First-principles data

Within HSE06, WV2 in No. 227 is found to have a computed band-gap energy of 0.00 eV.
Cd2Pb2S3Te in R3m was studied in PBEsol (remark: without LO-TO splitting), where its ω_max(Γ) equals 276 cm-1.
Within PBEsol, BaMg2N2 in No. 164 (at a pressure of 9 GPa) (remark: without LO-TO splitting) is found to have an ω_max(Γ) of 516 cm-1.
MoSn2Se6 in No. 12 was studied in rVV10 (remark: without LO-TO splitting), where its ω_max(Γ) equals 206 cm-1.